Q: What does PET-MAD-S 1.6 (machine-learned potential) give for Zr5C2N3 in R-3m?
A: The heat of formation is -1.67 eV atom⁻¹.

In experiments on unstrained SiC (4H, P63mc), the band gap is 3.3 eV (approximate).
Q: What does GW (G0W0 from PBEsol) give for 4H-SiC in P63mc ((0001)-plane biaxial strain: -4.5%)?
A: The calculated electronic band gap is 2.66 eV.

Q: What does GGA-PBE give for the Fe-Co-Pt compound FeCoPt in I4mm (remark: doubtful)?
A: The cell length c is 10.42 Å.

Q: What does GGA-PBEsol give for CdSnS2 (cadmium tin sulfide) in P4mm (remark: doubtful)?
A: The near-Fermi-level density of states (DOS, window half-width ≈ 0.2 eV) is 0.134 states/eV per atom.

Task: estimate the GFN1-xTB (tight binding) result for Ge3Si7 in Cm (-1.2% strain applied along the [100] axis).
Answer: strain energy E_s 1.252 meV per atom and uniaxial stress (tension positive) -1.475 GPa

Q: What does PET-OMAD-S (machine-learned potential) give for Ga2AlN3 (gallium aluminum nitride) in P3m1 ((10-10)-plane biaxial strain: -1.2%)?
A: The strain energy E_s is 3.775 meV per atom and the half-trace of the in-plane stress tensor (compression negative) is -4.588 GPa.

Task: estimate the GFN1-xTB (tight binding) result for GaB5N5P in P3m1.
Answer: near-Fermi-level density of states (DOS, window half-width ≈ 0.4 eV) 0.392 states/eV per atom

Task: estimate the GGA-PBE result for the Fe-Co-Pd-Ni compound Fe2Co2Pd3Ni in P2/m.
Answer: magnetic moment per atom 1.41 μB/atom

Task: estimate the PET-MAD-S 1.6 (machine-learned potential) result for Se in Pbam (remark: doubtful: it includes the strain energy of another functional's geometry).
Answer: energy relative to the C2/m phase -8.84 meV per atom

Task: estimate the GGA-PBEsol result for LaInO3 in P3m1.
Answer: calculated electronic band gap 1.51 eV

Q: What does EAM (force field) give for Co3Ni2Ag in P-3m1?
A: The volume per atom is 12.3 Å³/atom.

Q: What does PET-OMAD-S (machine-learned potential) give for PdNiIn3 in P3m1 (-0.75% uniaxial strain along [0001])?
A: The volume per atom is 18.5 Å³/atom.

Q: What does GGA-PBE give for LiCdF3 in Pm-3m?
A: The volume per atom is 10.5 Å³/atom.

Q: What does GGA-PBE give for CdZn2O3 (cadmium zinc oxide) in Imm2 (+1.5% biaxial strain in (100), no Poisson relaxation)?
A: The half-trace of the in-plane stress tensor (compression negative) is 3.733 GPa.

Task: estimate the GGA-PBEsol result for CdPbTe2 (cadmium lead telluride) in P3m1.
Answer: lowest zone-center optical phonon frequency (negative if imaginary) 13.03 cm-1

Task: estimate the GGA-PBE result for Pb2TiMnO6 (lead titanium manganese oxide) in P4/mmm.
Answer: calculated electronic band gap 0.00 eV